Calculated properties

Within PBEsol on HSE06 geometries, Mn_{Zr} in monoclinic ZrO2 (charge +2, spin 1/2, about C1 symmetry, nucleus: Zr with 7 O at 2.03 to 2.33 Å, 3.94 Å from the atom with the most spin) (remark: not checked against measurements; the ground state is unsure; may be spin-contaminated) is found to have a quadrupole coupling eQVzz/h of ⁹¹Zr of -46.5 MHz.

Within transition-state theory with Eckart tunneling on ωB97M-V//ωB97X-D3(BJ) (ωB97X-V for some structures), the metathesis reaction MoI4 + SiH2Cl2 → MoHI3 + SiHCl2I in the gas phase (remark: not checked against measurements) is found to have a log10 of the rate constant in cm³ molecule⁻¹ s⁻¹ (100 °C, high-pressure limit) of -27.1, a log10 of the rate constant in cm³ molecule⁻¹ s⁻¹ (200 °C, high-pressure limit) of -24.5, a log10 of the rate constant in cm³ molecule⁻¹ s⁻¹ (300 °C, high-pressure limit) of -22.8 and a log10 of the rate constant in cm³ molecule⁻¹ s⁻¹ (400 °C, high-pressure limit) of -21.6.

Within RPBE ΔSCF on r²SCAN+rVV10 geometries, a C atom (bonded to O and Co, and to Rh of the surface; one of 3 alike) of intact adsorbed Co(CO)3(NO) on adsorbate-free Rh (111) facet (surface concentration Γ = 1.01 nm⁻²) (remark: its lab check passed, but had no case like this; at best metastable, as a reacted form is lower) is found to have a core-level C 1s binding energy (from the Fermi level, calibrated to one measured line) of 285.68 eV.

Zn on the Sn site with a neighbouring S vacancy in a free-standing 1T-SnS2 monolayer was studied in r²SCAN+rVV10 (remark: such values missed their lab check), where its transition level above valence band (0/-1) equals 2.18 eV, its transition level below conduction band (0/-1) equals -0.23 eV, its transition level relative to the vacuum level (0/-1) equals -4.93 eV, its transition level above valence band (-1/-2) equals 2.59 eV, its transition level below conduction band (-1/-2) equals -0.64 eV and its transition level relative to the vacuum level (-1/-2) equals -4.52 eV.

Si diffusing by the vacancy mechanism in cubic W (space group Pm-3n) (occupying the W lattice site, associated with a missing W atom) was studied in PBEsol on r²SCAN geometries (remark: the same calculation in r2SCAN missed its lab check on differences between solutes), where its activation energy of diffusion with equilibrium vacancies equals 6.08 eV and its activation energy of diffusion at a fixed vacancy concentration equals 2.33 eV.

The reaction H(g) + SiH3* → SiH2* + H2(g) (abstraction by a radical) at a surface C atom on otherwise H-covered diamond(110) (a neighbouring C bears H, 1.07 nm² cell) was studied in RPBE//r²SCAN+rVV10 (remark: r2SCAN+rVV10 missed its lab check on barriers; no saddle was found), where its overall barrier (largest rise from any state to a later one, desorption included) equals 0.06 eV.

the elementary step C2H2* → 2 CH* on a CoAl(110) slab exposing both Al and Co and precovered with 4.4 CO/nm² (in-plane cell area 0.91 nm²) was studied in RPBE//rev-vdW-DF2, where its activation barrier from the adsorbed reactant equals 1.93 eV, its reverse activation barrier from the separately adsorbed products equals 1.15 eV and its energy of the transition state less that on the clean surface, both relative to the gas equals 0.41 eV.

Sn on Hf's site next to Ti on Hf's site in monoclinic HfO2 (space group P21/c) (charge -1, spin 1/2, about C1 symmetry, nucleus: O with 3 Hf at 2.11 to 2.22 Å and 1 Ti at 2.19 Å, 2.19 Å from the atom with the most spin) was studied in hybrid DFT (HSE06) (remark: the sign means little, as η is near 1), where its quadrupole coupling eQVzz/h of ¹⁷O equals 0.62 MHz and its field-gradient asymmetry η equals 0.95.

CdTe (F-43m) with N on 3.12% of the Te sites (4.5×10²⁰ cm⁻³) (periodic array of neutral dopants, at the undoped r2SCAN+rVV10 lattice, no spin-orbit coupling) was studied in TASK on r²SCAN geometries (remark: not checked against measurements), where its calculated band gap of the undoped host equals 1.994 eV.

Within r²SCAN-D4//ωB97X-D3(BJ), the protonolysis reaction HfH3I(g) + H2(g) → HfH4(g) + HI(g) (remark: the same calculation in ωB97M-V missed its lab check on transition metals' reaction enthalpies) is found to have a reaction enthalpy at 298 K of 198.5 kJ/mol.

The (Ge_{Y}–H_{i}) defect complex in cubic Y2O3 (space group Ia-3) (defect charge 0, at the Y position coordinated by 6 oxygen atoms at 2.28 Å) was studied in DFT (r2SCAN), where its Bader charge of Y (mean over 2 atoms 3.3 Å from the defect's centre) equals 2.21 e, its Bader charge of Y (one atom 3.5 Å from the defect's centre) equals 2.21 e, its Bader charge of O (one atom 3.6 Å from the defect's centre) equals -1.47 e, its Bader charge of Y (one atom 4.0 Å from the defect's centre) equals 2.20 e, its Bader charge of O (mean over 2 atoms 4.0 Å from the defect's centre) equals -1.46 e and its Bader charge of Y (one atom 4.1 Å from the defect's centre) equals 2.20 e.

An O atom (bonded to 3 In and 1 Zn at 2.02 to 2.38 Å) in amorphous In-Zn oxide (In:Zn = 2:1) (defect-free, quenched sample 7) was studied in r²SCAN with semicore states (remark: such values missed their lab check; a learned potential made the glass), where its quadrupole coupling C_Q of ¹⁷O equals 4.20 MHz.

an O vacancy with added H near the interface of amorphous HfO2 on amorphous Al2O3 (0.9 Å into the amorphous HfO2 from interface 1) was studied in TASK (remark: one site in one model; includes a wider rearrangement of the stack; its depth differs with its charge; the same calculation in HSE06 missed its lab check), where its transition level above valence band of amorphous HfO2 (+1/-1) equals 4.10 eV.

Cr on Ti's site in tetragonal SrTiO3 (space group I4/mcm) (net spin 2 μB at charge 0 and 3 μB at charge -1) was studied in DD-r²SCAN (remark: the carrier changes its orbital on the way; depends on the cell's size; may include a distortion of the host itself; such barriers missed their lab check, and real ones can be far lower), where its classical capture barrier from the configuration-coordinate curves (electron capture at charge 0) equals 0.30 eV, its Marcus capture barrier (electron capture at charge 0) equals 0.36 eV and its Marcus capture barrier (hole capture at charge -1) equals 0.01 eV.

Within r²SCAN+rVV10, a neutral Al atom on Si's site in clean Si(001)-2×1 whose outermost atomic layer is Ge (A = 2.36 nm² per surface cell) is found to have a mean length of the Al atom's bonds to the host (in the second atomic layer) of 2.49 Å, a mean length of the Al atom's bonds to the host (in the third atomic layer (between the dimer rows)) of 2.45 Å, a mean length of the Al atom's bonds to the host (in the third atomic layer (under a dimer row)) of 2.67 Å, a mean length of the Al atom's bonds to the host (in the fourth atomic layer (between the dimer rows)) of 2.45 Å, a mean length of the Al atom's bonds to the host (in the fourth atomic layer (under a dimer row)) of 2.46 Å and a mean length of the Al atom's bonds to the host (in the sixth atomic layer) of 2.42 Å.

Within HSE06 on r²SCAN geometries, an In atom (bonded to 5 O; to 6 O without the defect; 2.52 Å from the defect) at an O vacancy holding two H (charge +2; as one H on metal and a hydroxyl; the missing O was bonded to 4 In; nearest metals In at 2.1 Å, In at 2.2 Å, In at 2.5 Å, In at 2.6 Å and Ga at 3.6 Å) in amorphous indium-gallium oxide (2:1 In:Ga) (remark: such values missed their lab check, which had only other elements; a learned potential made the glass) is found to have a quadrupole coupling C_Q of ¹¹⁵In of 368 MHz.

Within DFT (r2SCAN), Rh migration by the interstitial mechanism in Mo3Si (space group Pm-3n) is found to have a Bader charge of Rh (in the lowest state) of -1.24 e, a magnetic moment of Rh (in the lowest state) of 0 μB, a relaxation volume (in the lowest state) of 23.5 Å³, a shortest Rh-Mo distance (in the lowest state) of 2.30 Å and a shortest Rh-Si distance (in the lowest state) of 2.33 Å.

Within DFT (PBEsol), Ru-for-Ni substitution at the CSL interface of NiAl(110) and WC-type TaN(0001) (Ta-terminated) (solute coverage 1 atom per 1.51 nm², 13:20 coincidence cell, 16.1° rotation, TaN strained 1.5% and -0.6%) (remark: the same calculation in r2SCAN missed its lab check; an idealized interface, with no sites tried inside the TaN; the conductor would break within itself first) is found to have a Rice-Wang change in the work of separation per solute atom (negative if embrittling) (solute on the TaN fracture surface) of 1.17 eV.

a bilayer of WSiGeN4 (N-Si-N-W-N-Ge-N from the bottom) in AbBcBbA CbBaBbC stacking (sites labeled bottom to top, uppercase for anions and lowercase for cations) was studied in rev-vdW-DF2 (remark: not checked against measurements), where its valence band maximum relative to the vacuum above equals -5.721 eV and its conduction band minimum relative to the vacuum above equals -4.529 eV.

Within DFT (r2SCAN), O on N's site with added H near the interface of Si3N4 on the polar faces of GaN (1.4 Å into the GaN from its (0001) gallium-face interface with Si3N4 (interface 1)) (remark: one site in one model; not checked against measurements) is found to have a binding energy (positive if bound) relative to a free H atom (Fermi level at the CBM of GaN) of 2.12 eV.

Within RPBE, an ordered alloy with Bi substituting for 1 of 16 Mo atoms in Mo (space group Im-3m) (Mo15Bi (Pm-3m), neutral cell) is found to have a mean lattice constant a (of the host's cell) of 3.207 Å.

an O vacancy with added H near the interface of monoclinic HfO2(001) on amorphous SiO2 (d = 0.8 Å from interface 2 into m-HfO2) was studied in hybrid DFT (HSE06) (remark: one site in one model; the passivant doesn't stay bonded at the defect; this method missed its lab check), where its isotropic Hf-177 hyperfine coupling of the atom with the most spin (charge state +2) equals 362.6 MHz.

Within DFT (PBEsol), the band of the antisymmetric deformation of SiH3 bonded to Si (2 modes per cell) at the reacting site after the step Si2H6(g) → Si2H5* + H* (at the two atoms of one dimer (bare Si and bare Si)) on clean Si0.5Ge0.5(001)-2×1 (2.5 nm² cell) (remark: the product may have lower forms) is found to have a harmonic wavenumber (intensity-weighted mean) of 875 cm-1.

gaseous TiI4 (name: titanium tetraiodide) was studied in binary-encounter-Bethe (BEB) theory on G0W0 levels//ωB97X-D3(BJ) (remark: not checked against measurements), where its peak total electron-impact ionization cross section equals 25.6 Å² and its electron energy at the peak of the ionization cross section equals 55 eV.